Task: estimate the HSE06 result for Na5AgBr6 (#12).
Answer: calculated least direct gap 4.44 eV and calculated band gap with spin-orbit coupling 4.22 eV

Task: estimate the HSE06 result for C7H12CuN5S3 (P21/m).
Answer: calculated least direct gap 4.46 eV and calculated band gap with spin-orbit coupling 4.39 eV

Task: estimate the HSE06 result for Co2(TeO3)Cl2 (#11).
Answer: calculated least direct gap 4.18 eV and calculated band gap with spin-orbit coupling 4.11 eV

Task: estimate the r2SCAN+rVV10 result for Sn4SiS6 (#9).
Answer: calculated least direct gap 1.58 eV and calculated band gap with spin-orbit coupling 1.49 eV

Q: What does HSE06 give for Na2MnPd2O6 (C2/m)?
A: The calculated least direct gap is 1.13 eV.

Task: estimate the HSE06 result for Fr2GeB4O9 (#5).
Answer: calculated least direct gap 5.81 eV, calculated band gap with spin-orbit coupling 5.79 eV and calculated least direct gap with spin-orbit coupling 5.81 eV

Task: estimate the HSE06 result for Rb3Bi2PaO9 (#164).
Answer: calculated least direct gap 0.98 eV, calculated band gap with spin-orbit coupling 0.74 eV and calculated least direct gap with spin-orbit coupling 0.74 eV

Q: What does HSE06 give for Rb2SrSn2S4 (C2/m)?
A: The calculated least direct gap is 1.46 eV, the calculated band gap with spin-orbit coupling is 1.35 eV and the calculated least direct gap with spin-orbit coupling is 1.45 eV.